Calculated properties

AgAlSnTeS₃ (P1) was studied in DFT-HSE06, where its calculated band-gap energy equals 2.18 eV. Ti2Ni3 (C2/m) was studied in DFT-r2SCAN, where its intrinsic resistivity at 300 K equals 84.6 μΩ cm. Within DFT-PBEsol, TiPt₂Al (Fm-3m) is found to have a density of states N(E) averaged over approximately EF ± 0.2 eV of 0.839 states/eV per atom and a mean magnitude of the group velocity on the Fermi surface of 3.937 10⁵ m/s. V2Zn5In (C222) was studied in DFT-PBEsol, where its calculated band-gap energy equals 0.00 eV.